Computed values

low-cristobalite SiO₂(101) (single-silanol coverage: 4.9 nm⁻²), band of the O-H stretch of hydrogen-bonded OH bonded to Si (one mode per cell) at the reacting site after the step O-Hf(OMe)3* → O-HfH(OMe)2* + H2C=O (earlier: Hf(OMe)4 monomer binds at O-H and loses OMe as MeOH), cell area 1.6 nm² by rev-vdW-DF2 (remark: not checked against measurements; the product may have lower forms) => IR band intensity per simulation cell (electric field along the surface normal) 280 km/mol
Ge(111), with one H on each top Ge atom, reaction Ge-H* + SiH3(NiPr2) → Ge-SiH3* + HNiPr2 (ligand exchange on a hydrogen-ended surface), 1.25 nm² cell by HSE06-D3(BJ)//r2SCAN+rVV10 (remark: not checked against measurements; a lower path may exist) => ΔE‡ (largest minimum-to-saddle-point energy rise) 0.66 eV, ETS − E(separated reactants) 0.08 eV, reverse activation energy, taken as the largest rise from a minimum to a saddle point 0.63 eV, overall barrier height, largest energy difference between any state and a later, higher one, counting desorption 0.66 eV
monoclinic HfO2 [P21/c], N on O's site next to Ta on Hf's site, charge -1, spin 1/2, on the O site with 4 Hf at a mean 2.20 Å, about C1 symmetry, nucleus: O with 2 Hf at 2.03 to 2.12 Å and 1 Ta at 2.09 Å, 2.09 Å from the atom with the most spin by HSE => a_iso(¹⁷O) 4.51 MHz, anisotropic ¹⁷O hyperfine coupling constant b (A∥ = a + 2b) -2.13 MHz, atomic spin population (Voronoi partitioning) 0.029 electrons, PAW-sphere s spin population of the atom -0.001 electrons, spin-up minus spin-down p occupation in the atom's PAW sphere -0.001 electrons
the reaction Si3H8* → SiH3SiH2* + SiH3* on Si/Ti-terminated C54-TiSi2(131) (axes a < b < c) by r2SCAN+rVV10//rev-vdW-DF2 (remark: not checked against measurements; an adsorbate has partly split) => ΔEr (each adsorbed species calculated separately) -1.40 eV